the reaction SiHCl* → SiCl* + H* on Si-terminated PtSi(011) (axes b < a < c)
functional: harmonic transition-state theory on optB88-vdW//rev-vdW-DF2
remark: the same calculation in rev-vdW-DF2 missed its lab check on barriers
log10 of the forward rate constant in s⁻¹ (200 °C): 8.3
log10 of the forward rate constant in s⁻¹ (300 °C): 9.2
log10 of the forward rate constant in s⁻¹ (400 °C): 9.8
log10 of the backward rate constant in s⁻¹ (300 °C, per site at unit coverages): 5.5

gas-phase reaction Sn(iPr-fmd)2 → Sn(iPr-fmd) + iPr-fmd, iPr-fmd: N,N'-diisopropylformamidinato
functional: a collision-limit estimate on ωB97M(2)//PBE0-D3(BJ)
remark: not checked against measurements
log10 of an upper bound on the high-pressure rate constant in s⁻¹ (200 °C): -13.5
log10 of an upper bound on the high-pressure rate constant in s⁻¹ (300 °C): -7.4
log10 of an upper bound on the high-pressure rate constant in s⁻¹ (400 °C): -3.1